Computed values

Fe7Ru in Im-3m, no. 229
functional: MACE-MPA-0 (machine-learned potential)
bulk modulus B: 198 GPa

SnSi5Ge6 in Pmm2
functional: DFT-LDA
theoretical VBM–CBM gap: 0.20 eV

Pt6CoSi in P4/mmm, no. 123, pressure: 1.5 GPa
functional: GGA-PBEsol
mean atomic volume: 14.2 A^3/atom

Pb2SiGe3 in Cm, +3.6% uniaxial strain along [001], other dimensions held
functional: DFT-LDA
theoretical VBM–CBM gap: 0.00 eV